PBEsol gives TiIrCuAl (space group F4̄3m, cubic) (remark: without LO-TO splitting) a highest zone-center phonon of 305 cm-1.